Simulation summary

## interstitial H in amorphous In2O3 (in cells of 150 atoms), charge +1, as a hydroxyl whose O is bonded to In at 2.14 Å, In at 2.18 Å, In at 2.53 Å, with the next O 1.51 Å from H
r²SCAN results
remark: a learned potential made the glass; this method's wavenumbers just missed their lab check
calculated harmonic O-H stretch frequency: 2607 1/cm
d(O–H): 1.019 Å
net Bader charge of H: 0.60 e